First-principles data

crystal, functional, remark, segregation energy from the same defect in bulk NiAl (negative if bound) [eV]
diffusion of the interstitial B along the Σ5 (310)[001] symmetric tilt grain boundary in CsCl-type NiAl, RPBE, not checked against measurements, -3.10